Calculated properties

ordered AgGaTe<sub>1.5</sub>Se<sub>0.5</sub> [C2] by HSE06 hybrid DFT -> theoretical E<sub>gap</sub> 1.3 eV
SrCaAg4In2 [R-3m] by r2SCAN meta-GGA -> real part of the dielectric function at 633 nm -10, imaginary part of the dielectric function at 633 nm 7.0
KZnPuS3 [Cmcm] by r2SCAN+rVV10 -> formation enthalpy -1.6 eV atom⁻¹
SrAgSn [Pnma] by r2SCAN meta-GGA -> average interband contribution to Im(ε) in the 800–2500 nm range 18